DFT results

According to rMGGAC, Na2AgI3 in Immm (remark: doubtful) has a m_e* of 0.68 mₑ.
According to HLE17, ZnHfN2 in I-42d has a m_e* of 0.74 mₑ.
According to DFT (r2SCAN), Al5Sb3Se3 in #25 has a m_e* of 0.25 mₑ.
At the HSEsol level, ordered Mg0.5Hg0.5SnAsP in #5 shows a m_e* of 0.07 mₑ.
According to HSE06+D3(BJ), TiZrHfO6 in #156 (remark: doubtful) has a m_e* of 2.46 mₑ.
At the HISS level, ordered CsK0.5Rb0.5Se0.25S0.75 in #42 shows a m_e* of 0.36 mₑ.
According to DFT-LDA, BiSrNa in #216 has a m_e* of 0.11 mₑ.
At the TPSS level, Pb6S2TeSe3 in #38 shows a m_e* of 0.31 mₑ.